Relaxed structures from a DFT study of the gas-phase abstraction Ir(cod)Cp + H → Ir(cyclo[CH2CH2CHCHCH2CHCHCH])Cp + H2; cod: 1,5-cyclooctadiene

They can include metastable forms and fragments. Learned potentials proposed many of the starting structures.

The reactants' complex (13 C, 18 H and 1 Ir atoms, doublet), relaxed in ωB97X-D3(BJ):
32
pbc="F F F"
Ir 0.827 -0.851 -0.564
C -0.284 0.936 -0.832
H -0.076 1.281 -1.853
C -1.189 -0.175 -0.803
H -1.485 -0.481 -1.816
C -2.301 -0.584 0.155
H -2.518 -1.638 -0.079
H -3.207 -0.019 -0.133
C -2.111 -0.462 1.674
H -2.819 -1.154 2.158
H -1.102 -0.817 1.937
C -2.349 0.926 2.209
H -3.355 1.149 2.585
C -1.436 1.9 2.212
H -1.723 2.891 2.587
C -0.045 1.765 1.654
H 0.622 2.472 2.173
H 0.364 0.757 1.838
C 0.01 2.064 0.147
H -0.675 2.903 -0.078
H 1.02 2.427 -0.105
C 2.546 -0.214 -1.939
H 2.703 0.805 -2.292
C 1.763 -1.218 -2.597
H 1.229 -1.098 -3.539
C 1.815 -2.405 -1.808
H 1.346 -3.358 -2.049
C 2.623 -2.122 -0.647
H 2.885 -2.83 0.138
C 3.1 -0.778 -0.756
H 3.749 -0.268 -0.044
H 0.073 -1.804 0.465
